First-principles data

We ran HSE06 on the F–S complex (F_{i}–S_{C}) in 4H-SiC (lowest formation energy configuration for each q) (remark: not checked against measurements) and found that its relaxation volume for q = -1, EF at the VBM is 18.3 Å³, its relaxation volume in charge state -1 with the Fermi level at the conduction band minimum is 17.9 Å³, its dE_f/dε_∥ ((001) biaxial strain, tension positive, charge state -1, EF = E_VBM) is -450 meV/%, its strain derivative of the defect formation energy for uniaxial stress along [100] (tensile strain positive), charge state -1, EF at the VBM, minimum over defect orientations is -187 meV/% and its max ∂E_form/∂ε for [100] uniaxial stress, tension positive, maximum taken over orientations, charge state q = -1, εF = VBM is -161 meV/%.